First-principles data

Al2Te5 (space group #12), freestanding sheet, 3-layer slab by HSE06+D3 => calculated smallest direct gap 1.853 eV
AlNV2 (space group #166), (11-20) facet, 5.7 Å thick layer by hybrid DFT (HSE06) => density of states within about 0.2 eV of the Fermi level 0.495 states/eV per atom